## YFe2Al3 [P6/mmm]
PBE results
lattice constant a: 9.073 Å
lattice constant c: 4.112 Å

## monoclinic ZrNb5 [P2/m, #10], +0.75% uniaxial strain along [010]
PBE results
lattice constant a: 2.931 Å
lattice constant b: 4.703 Å
lattice constant c: 8.186 Å
density: 8.179 g/cm³
mean distance to the nearest neighbour: 2.834 Å
shortest distance from Zr to its first shell of neighbours: 2.931 Å

## Fe4O3S3 [R32], at 5 GPa
PBE results
remark: not the ground state
lattice constant a: 5.142 Å
lattice constant c: 14.58 Å
density: 5.486 g/cm³
mean distance to the nearest neighbour: 2.028 Å
shortest distance from O to its first shell of neighbours: 1.964 Å
longest distance from O to its first shell of neighbours: 2.052 Å

## cubic perovskite calcium hafnium oxide [Pm-3m, #221], at 6 GPa
PBEsol results
lattice constant a: 4.020 Å
density: 6.814 g/cm³
mean distance to the nearest neighbour: 2.176 Å
shortest distance from O to its first shell of neighbours: 2.010 Å
longest distance from O to its first shell of neighbours: 2.010 Å
change in volume: -3.091 %

## PbCdS2 [R3m]
PBE results
lattice constant a: 4.253 Å
lattice constant c: 46.86 Å
density: 5.208 g/cm³
mean distance to the nearest neighbour: 2.665 Å
shortest distance from Pb to its first shell of neighbours: 2.791 Å
longest distance from Pb to its first shell of neighbours: 3.092 Å

## RuCo2Cu [Cm]
PBE results
lattice constant a: 8.605 Å
lattice constant b: 2.549 Å
lattice constant c: 4.467 Å
density: 9.752 g/cm³
mean distance to the nearest neighbour: 2.515 Å
β of the conventional cell: 100.9 °

## rhombohedral MnFeBr6 [R3, #146]
rev-vdW-DF2 results
lattice constant a: 6.378 Å
lattice constant c: 17.97 Å
density: 4.646 g/cm³
mean distance to the nearest neighbour: 2.503 Å
shortest distance from Br to its first shell of neighbours: 2.496 Å
longest distance from Br to its first shell of neighbours: 2.553 Å

## rhombohedral Li2TaNbO6 [R-3, #148], at 5 GPa
PBE results
lattice constant a: 5.147 Å
lattice constant c: 13.74 Å
density: 6.065 g/cm³
mean distance to the nearest neighbour: 1.965 Å
shortest distance from O to its first shell of neighbours: 1.960 Å
longest distance from O to its first shell of neighbours: 1.988 Å

## trigonal Si2CGe [P3m1, #156]
PBEsol results
lattice constant a: 3.435 Å
lattice constant c: 11.77 Å
density: 3.889 g/cm³
mean distance to the nearest neighbour: 2.055 Å

## rhombohedral Pb2ZrSnO6 [R3m, #160], +1.6% biaxial strain in the (0001) plane
LDA results
lattice constant a: 5.867 Å
lattice constant c: 14.16 Å
density: 8.501 g/cm³
mean distance to the nearest neighbour: 2.113 Å
shortest distance from Pb to its first shell of neighbours: 2.423 Å
longest distance from Pb to its first shell of neighbours: 2.451 Å

## tetragonal Ba3ZrTi2O9 [P4mm, #99], -1% uniaxial strain along [001]
r²SCAN results
lattice constant a: 4.091 Å
lattice constant c: 12.07 Å
density: 6.107 g/cm³
mean distance to the nearest neighbour: 2.167 Å
shortest distance from O to its first shell of neighbours: 1.934 Å
longest distance from O to its first shell of neighbours: 2.137 Å

## tetragonal SrVN2 [P4/nmm, #129], at 20 GPa
r²SCAN results
lattice constant a: 3.697 Å
lattice constant c: 7.163 Å
density: 5.650 g/cm³
mean distance to the nearest neighbour: 1.967 Å
mean distance from the V site to its 5 nearest neighbours: 1.903 Å

## GeSi5N8 [Pm]
PBEsol results
lattice constant a: 7.678 Å
lattice constant b: 2.939 Å
lattice constant c: 7.701 Å
density: 3.580 g/cm³
mean distance to the nearest neighbour: 1.742 Å
β of the conventional cell: 119.8 °

## YSc2In2N5 [Cm], +1% biaxial strain in the (001) plane
PBEsol results
lattice constant a: 10.93 Å
lattice constant b: 3.311 Å
lattice constant c: 7.955 Å
density: 6.336 g/cm³
mean distance to the nearest neighbour: 2.258 Å
shortest distance from Y to its first shell of neighbours: 2.322 Å

## tetragonal Hf2SnO6 [I4/mmm, #139], at 4 GPa
r²SCAN results
lattice constant a: 3.554 Å
lattice constant c: 15.08 Å
density: 9.967 g/cm³
mean distance to the nearest neighbour: 2.175 Å
mean distance from the Sn site to its 8 nearest neighbours: 2.182 Å

## orthorhombic ordered TiSi0.5Ge0.5 [Pmmm, #47], +1% biaxial strain in the (001) plane
PBE results
lattice constant a: 3.699 Å
lattice constant b: 3.821 Å
lattice constant c: 4.387 Å
density: 5.262 g/cm³
mean distance to the nearest neighbour: 2.659 Å
shortest distance from Ge to its first shell of neighbours: 2.659 Å

## Sr2ZrSnO6 [I4/m]
PBEsol results
lattice constant a: 5.720 Å
lattice constant c: 8.258 Å
density: 5.915 g/cm³
mean distance to the nearest neighbour: 2.169 Å
shortest distance from Sn to its first shell of neighbours: 2.058 Å
longest distance from Sn to its first shell of neighbours: 2.062 Å

## W3MoS3Se5 [P3m1], -2.4% biaxial strain in the (0001) plane
PBE+D3(BJ) results
lattice constant a: 3.152 Å
lattice constant c: 25.30 Å
density: 8.684 g/cm³
mean distance to the nearest neighbour: 2.457 Å
shortest distance from S to its first shell of neighbours: 2.400 Å
longest distance from S to its first shell of neighbours: 2.401 Å

## orthorhombic Ag3Cu3Sn2 [Pmm2, #25], at 5 GPa
PBEsol results
lattice constant a: 4.430 Å
lattice constant b: 5.707 Å
lattice constant c: 4.905 Å
density: 10.07 g/cm³
mean distance to the nearest neighbour: 2.724 Å
shortest distance from Ag to its first shell of neighbours: 2.727 Å

## orthorhombic BC2N [P2221, #17], at 2 GPa
PBE results
lattice constant a: 3.595 Å
lattice constant b: 3.644 Å
lattice constant c: 3.601 Å
density: 3.438 g/cm³
mean distance to the nearest neighbour: 1.553 Å
shortest distance from C to its first shell of neighbours: 1.539 Å

## BaPbSn2O6 [Amm2], +1.6% biaxial strain in the (001) plane
PBE results
lattice constant a: 8.446 Å
lattice constant b: 5.973 Å
lattice constant c: 5.860 Å
density: 7.616 g/cm³
mean distance to the nearest neighbour: 2.197 Å
shortest distance from Pb to its first shell of neighbours: 2.407 Å

## rhombohedral Rb2AgMn3F12 [R-3m, #166]
PBE+U results
lattice constant a: 7.695 Å
lattice constant c: 17.40 Å

## orthorhombic ordered Zr0.5Ti0.5Si [Pmc21, #26], -1% uniaxial strain along [001]
r²SCAN results
lattice constant a: 3.730 Å
lattice constant b: 5.179 Å
lattice constant c: 6.727 Å
density: 4.990 g/cm³
mean distance to the nearest neighbour: 2.538 Å
shortest distance from Ti to its first shell of neighbours: 2.654 Å

## tetragonal Mg2SnSiN4 [I-4, #82], +2% biaxial strain in the (001) plane
PBEsol results
lattice constant a: 4.805 Å
lattice constant c: 8.540 Å
density: 4.235 g/cm³
mean distance to the nearest neighbour: 1.892 Å
shortest distance from Mg to its first shell of neighbours: 2.086 Å
longest distance from Mg to its first shell of neighbours: 2.139 Å